F_O in the TiN(001)/m-HfO2(010)/TiN(001) stack with 3.7 excess O per nm², distance to the outermost electrode plane 10.0 Å, interface 1, in HfO2 (monoclinic), coordination 3 Hf, sheet density 9.4×10¹³ cm⁻² by DFT-r2SCAN (remark: one site in one model) → defect charge state q at the Fermi level of the electrode 1 e, number of electrons transferred from the defect to the electrode (Bader) 0.58, Bader charge of the F atom -0.81 e, nearest-neighbor distance of the F atom, to Hf 2.16 Å
O vacancy in a stack of amorphous Al2O3 sandwiched between Mo(110) electrodes, with an excess of 6.2 O per nm², interface 2, a-Al2O3 side, 9.6 Å from the electrode's surface plane, site bonded to 3 Al, 8.9×10¹³ /cm² by DFT-r2SCAN (remark: one site in one model) → defect charge state q at the Fermi level of the electrode 0.00 e, minimum Al–Al separation across the vacancy 2.48 Å
F on O's site in a stack of amorphous SiO2 between W(110) electrodes with 1.8 more O per nm², 9.6 Å from the electrode's outer plane at interface 1, in the amorphous SiO2, at a site bonded to 2 Si, 8.8×10¹³ per cm² by DFT-HSE06 (remark: one site in one model; the defect moves or rebonds away from this site) → defect charge state q at the Fermi level of the electrode 0.00 e, number of electrons transferred from the defect to the electrode (Bader) 0.00, nearest-neighbor distance of the F atom, to Si 1.58 Å, Bader charge of the F atom -0.88 e
H on the O site of o-Hf0.5Zr0.5O2 sandwiched between TiN(111) electrodes having 5.6 more O per nm², in orthorhombic Hf0.5Zr0.5O2, 8.0 Å from the outermost electrode plane at interface 1, site coordinated by 2 Hf and 1 Zr, 6.3×10¹³ cm⁻² by DFT-r2SCAN (remark: one site in one model; the defect moves or rebonds away from this site; includes another atom's leaving its site; the oxide holds a little charge at the Fermi level) → defect charge state q at the Fermi level of the electrode -1 e
V_O in a stack of (001) m-HfO2 between (001) Ti3AlC electrodes, distance to the outermost electrode plane 4.9 Å, interface 1, in HfO2 (monoclinic), coordination 3 Hf, sheet density 7.5×10¹³ cm⁻² by DFT-r2SCAN (remark: one site in one model) → defect charge state q at the Fermi level of the electrode 0.00 e, number of electrons transferred from the defect to the electrode (Bader) -0.01, minimum Hf–Hf separation across the vacancy 3.25 Å
O site occupied by F in a stack of amorphous SiO2 between two Mo(110) contacts with an extra 1.8 O per nm², interface 1, a-SiO2 side, 9.1 Å from the electrode's surface plane, site bonded to 2 Si, 8.9×10¹³ /cm² by DFT-HSE06 (remark: one site in one model; another charge is nearly as low) → defect charge state q at the Fermi level of the electrode 1 e, number of electrons transferred from the defect to the electrode (Bader) 0.39, nearest-neighbor distance of the F atom, to Si 1.72 Å, Bader charge of the F atom -0.90 e
V_O in a stack of (001) m-HfO2 between (001) TaN electrodes, distance to the outermost electrode plane 4.6 Å, interface 2, in HfO2 (monoclinic), coordination 3 Hf, sheet density 7.5×10¹³ cm⁻² by DFT-HSE06 (remark: one site in one model) → defect charge state q at the Fermi level of the electrode 0.00 e, minimum Hf–Hf separation across the vacancy 3.55 Å
V_O defect in the W(110)–m-HfO2(010)–W(110) sandwich, distance to the outermost electrode plane 8.8 Å, interface 2, in HfO2 (monoclinic), coordination 3 Hf, sheet density 9.4×10¹³ cm⁻² by DFT-r2SCAN (remark: one site in one model; another charge is nearly as low) → defect charge state q at the Fermi level of the electrode 1 e, number of electrons transferred from the defect to the electrode (Bader) 0.25, minimum Hf–Hf separation across the vacancy 3.42 Å
interstitial oxygen in a stack of amorphous Al2O3 sandwiched between TaN(001) electrodes with 4.8 more O atoms per nm², at interface 2, 8.8 Å from the electrode's outer plane, in amorphous Al2O3, 8.0×10¹³ per cm² by LAK (remark: one site in one model) → defect charge state q at the Fermi level of the electrode -2 e, number of electrons transferred from the defect to the electrode (Bader) -0.80, Bader charge of the O atom -1.74 e
H on O's site in a stack of amorphous SiO2 between Ru(0001) electrodes with 1.1 more O per nm², 10.3 Å from the electrode's outer plane at interface 1, in the amorphous SiO2, at a site bonded to 2 Si, 10.5×10¹³ per cm² by LAK (remark: one site in one model; another charge is nearly as low) → defect charge state q at the Fermi level of the electrode 0.00 e, number of electrons transferred from the defect to the electrode (Bader) 0.00, Bader charge of the H atom -0.72 e
V_O in Pt(111)/a-SiO2/Pt(111), interface 1, a-SiO2 side, 5.8 Å from the electrode's surface plane, site bonded to 2 Si, 9.9×10¹³ /cm² by DFT-r2SCAN (remark: one site in one model) → defect charge state q at the Fermi level of the electrode 0.00 e, number of electrons transferred from the defect to the electrode (Bader) -0.04, minimum Si–Si separation across the vacancy 2.43 Å
N_O substitutional defect in an Ru(0001)/amorphous Al2O3/Ru(0001) metal-insulator-metal stack, interface 1, a-Al2O3 side, 8.4 Å from the electrode's surface plane, site bonded to 3 Al, 10.5×10¹³ /cm² by DFT-r2SCAN (remark: one site in one model) → defect charge state q at the Fermi level of the electrode -1 e, number of electrons transferred from the defect to the electrode (Bader) -0.45, Bader charge of the N atom -2.45 e, nearest-neighbor distance of the N atom, to Al 1.83 Å
V_O in a stack of (001) m-HfO2 between (001) TaC electrodes, distance to the outermost electrode plane 6.3 Å, interface 1, in HfO2 (monoclinic), coordination 3 Hf, sheet density 7.5×10¹³ cm⁻² by DFT-HSE06 (remark: one site in one model) → defect charge state q at the Fermi level of the electrode 0.00 e, number of electrons transferred from the defect to the electrode (Bader) 0.00, minimum Hf–Hf separation across the vacancy 3.32 Å
interstitial H in a stack of monoclinic ZrO2(010) between TiN(001) electrodes with 5.5 more O per nm², 7.6 Å from the electrode's outer plane at interface 1, in the monoclinic ZrO2, 9.2×10¹³ per cm² by DFT-HSE06 (remark: one site in one model) → defect charge state q at the Fermi level of the electrode 1 e, number of electrons transferred from the defect to the electrode (Bader) 0.39, nearest-neighbor distance of the H atom, to O 0.960 Å, Bader charge of the H atom 0.59 e
one Al atom replacing Zr in the W(001)/o-Hf0.5Zr0.5O2/W(001) structure, 7.5×10¹³ defects/cm² in orthorhombic Hf0.5Zr0.5O2, on a site with 7 O neighbors, 8.0 Å from the electrode's surface plane at interface 2 by DFT-r2SCAN (remark: one site in one model) → defect charge state q at the Fermi level of the electrode -1 e, number of electrons transferred from the defect to the electrode (Bader) -0.22, Bader charge of the Al atom 2.60 e, nearest-neighbor distance of the Al atom, to O 1.92 Å
interstitial H in a stack of monoclinic HfO2(010) between Mo(110) electrodes with 5.6 more O per nm², sheet concentration of 9.4×10¹³ cm⁻² in monoclinic-phase HfO2, located 10.4 Å from the electrode's outer atomic plane at interface 2 by LAK (remark: one site in one model) → defect charge state q at the Fermi level of the electrode -1 e, number of electrons transferred from the defect to the electrode (Bader) -0.39, Bader charge of the H atom -0.56 e
an O vacancy in a stack of amorphous Ta2O5 between TiN(001) electrodes, 7.4 Å from the electrode's outer plane at interface 1, in the amorphous Ta2O5, at a site bonded to 2 Ta, 8.6×10¹³ per cm² by LAK (remark: one site in one model; the oxide holds a little charge at the Fermi level) → defect charge state q at the Fermi level of the electrode 0.00 e
V_O in W(110)/a-Al2O3/W(110), interface 2, a-Al2O3 side, 8.4 Å from the electrode's surface plane, site bonded to 3 Al, 8.8×10¹³ /cm² by DFT-HSE06 (remark: one site in one model) → defect charge state q at the Fermi level of the electrode 2 e, minimum Al–Al separation across the vacancy 3.23 Å
La on Hf's site in a stack of amorphous HfO2 between Ru(0001) electrodes, 9.4 Å from the electrode's outer plane at interface 2, in the amorphous HfO2, at a site bonded to 7 O, 10.5×10¹³ per cm² by DFT-r2SCAN (remark: one site in one model) → defect charge state q at the Fermi level of the electrode -1 e, number of electrons transferred from the defect to the electrode (Bader) -0.38, Bader charge of the La atom 2.19 e, nearest-neighbor distance of the La atom, to O 2.36 Å
extra O atom at an interstitial site in an Pt(111)/a-HfO2/Pt(111) sandwich, at interface 2, 9.3 Å from the electrode's outer plane, in amorphous HfO2, 9.9×10¹³ per cm² by LAK (remark: one site in one model; the defect moves or rebonds away from this site; includes another atom's leaving its site; the charge is unsure; run without spin) → defect charge state q at the Fermi level of the electrode -2 e